Simulation summary

Zn(IO3)2·H2O (P21/c) | r2SCAN0, of the electrons alone, at long wavelengths | birefringence: 0.080 | refractive index: 1.719
Nd<sub>3</sub>AsSe<sub>2</sub> (Immm) | r2SCAN+rVV10 | shear modulus: 44 GPa | Young's modulus: 111 GPa
SrGeSe<sub>2</sub> (P2<sub>1</sub>/c), temperature: 300, mass of: Ge, mass: 207.2 | Boltzmann equation in r2SCAN+rVV10, with Ge's mass set to 207.2 | mean lattice thermal conductivity at 300 K by the Boltzmann equation in r2SCAN, with one element's mass changed: 1.91 W/(m K) | lattice thermal conductivity in its best direction at 300 K by the Boltzmann equation in r2SCAN, with one element's mass changed: 2.65 W/(m K) | lattice thermal conductivity in its worst direction at 300 K by the Boltzmann equation in r2SCAN, with one element's mass changed: 1.21 W/(m K) | ratio of the best direction's lattice thermal conductivity to the worst's at 300 K by the Boltzmann equation in r2SCAN, with one element's mass changed: 2.19 | mean lattice thermal conductivity with one isotope of each element at 300 K by the Boltzmann equation in r2SCAN, with one element's mass changed: 1.94 W/(m K) | mean width of the phonons, as a share of their frequency, at 300 K by the Boltzmann equation in r2SCAN, with one element's mass changed: 1.65 %
rutile chromium(IV) oxide (P4<sub>2</sub>/mnm) | r2SCAN+U | shear modulus: 119 GPa | Young's modulus: 307 GPa